Calculated properties

- FeCo2 (space group Cmmm): r²SCAN magnetisation μ0M 2.30 T, spin polarization P at the Fermi energy -62 %